Simulation summary

formula & space group & system & method & remark & result \\
\hline
cyclo[CH2CHCHCHCHCH] adsorbed on Mo/Si-terminated tetragonal MoSi2(110) & - & - & optB88-vdW//rev-vdW-DF2 & the same calculation in rev-vdW-DF2 missed its lab check & formation energy (against CH4(g) and H2(g)) 5.24 eV \\
Al1 Sc1 & Pm$\bar{3}$m, #221 & random distribution of Sc on the Al sublattice, c = 6.1/100 per lattice site, or 12% relative to Al sites only & r2SCAN on PBEsol geometries & run without spin, though such a defect may be magnetic & density of states at the Fermi level 0.65 states/(eV atom) \\
gas-phase negative ion formation via e⁻ + RuH$_{2}$(CO)$_{4}$ → RuH(CO)$_{4}$⁻ + H & - & - & PBE0-D3(BJ)//ωB97X-D3(BJ) & not checked against measurements & thermochemical threshold energy at 0 K 0.35 eV \\
non-crystalline In-Zn oxide of metal composition In:Zn = 5:1 & - & O atom (bonded to 3 In and 1 Zn; 3.66 Å from the defect) at interstitial H (charge -1; as H on metal; nearest metals Zn at 1.6 Å, In at 1.9 Å, In at 2.9 Å, Zn at 3.1 Å and In at 3.5 Å) & LAK on r2SCAN geometries & such values missed their lab check; a learned potential made the glass; usually not the lowest form at this charge & quadrupole coupling C_Q of ¹⁷O 3.63 MHz \\